DFT results

According to rev-vdW-DF2, a freestanding sheet of Sc2Ge2S5 [P-3m1] (1 ML) has an E_vac − E_CBM of 5.19 eV. At the HSE06@PBE level, a freestanding sheet of W2Mo2Te5Se3 (remark: doubtful) shows an E_vac − E_CBM of 3.30 eV. At the HSE06 level, the (11-20) surface of Pb2SSe [P3m1] (4.2 Å film) shows an E_vac − E_CBM of 3.24 eV. According to PBE, a (111) film of Rb2S (about 9 Å thick, with Cs for the outermost Rb) has an E_vac − E_CBM of 0.96 eV. At the PBE+D3(BJ) level, a freestanding sheet of Sn2GeSe6 shows an E_vac − E_CBM of 5.37 eV. According to HSE06@PBE, the MgTaNbO6 (100) surface [P-421m] (9.5 Å slab) has an E_vac − E_CBM of 4.35 eV. According to PBE, the InGaSb2 (11-20) surface [P3m1] (6.8 Å slab) has an E_vac − E_CBM of 4.33 eV. At the PBE+D3(BJ) level, the MgZn3O4 (11-20) surface [P3m1] (6.5 Å slab) shows an E_vac − E_CBM of 3.82 eV. At the PBE level, the HfZrO4 (010) surface [Pmmn] (5.4 Å slab) shows an E_vac − E_CBM of 2.28 eV. According to HSE06@PBE, the Li2O (111) surface [Fm-3m] (16.0 Å slab) has an E_vac − E_CBM of 0.90 eV. At the PBEsol level, the (010) surface of AlTaO4 [Pbcn] (5.6 Å film) shows an E_vac − E_CBM of 3.14 eV. According to HSE06@PBE, the ZrO2 (100) surface [Pca21] (5.3 Å slab) has an E_vac − E_CBM of 2.87 eV. In experiments on ZrO2 (phase not stated), the electron affinity is 2.4 eV.